First-principles data

At the ωB97M-V//ωB97X-D3(BJ) level, the gas-phase protolysis Rh(MeCp)(chd) + N2H4 → Rh(NH2NH)(chd) + MeCpH (MeCpH: 1-methylcyclopentadiene, chd: 1,3-cyclohexadiene) (remark: this method missed its lab check on activation energies) shows a singlet TS enthalpy relative to isolated reactants (T = 298 K) of 152.3 kJ/mol.